First-principles data

formula  space group  system  method  remark  result
VNi2Ga (110) surface  P4/mmm, #123  film thickness 3.7 Å  r2SCAN meta-GGA  -  DOS near EF (about ±0.2 eV) 1.046 states/eV per atom
BaCa3Se4  P63/mmc, #194  neutral vacant selenium site (Va_{Se}) (next to 3 Ba and 3 Ca), 48-atom simulation cell  HSE06 hybrid DFT  doubtful  calculated max. energy gap near EF 2.001 eV
Li2BaSrSb2 (11-20) surface  P-3m1, #164  film thickness 9.7 Å  PET-MAD-S 1.6+D3(BJ) (machine-learned potential)  -  E_surf 0.77 J m-2
ZrPd2Al5  I4/mmm  (100) surface, 6.1 Å film  BEEF-vdW  doubtful  DOS near EF (about ±0.2 eV) 0.521 states/eV per atom